Zr3Ni (space group Pnma) / r²SCAN / net magnetization 0.00 Bohr magnetons per atom